Calculated properties

## Au1 Ni2 Sn1 in #225, (1 1 0) face, film thickness 6.5 Å
PBEsol results
electronic density of states near the Fermi level (within about 0.2 eV): 0.622 states/eV per atom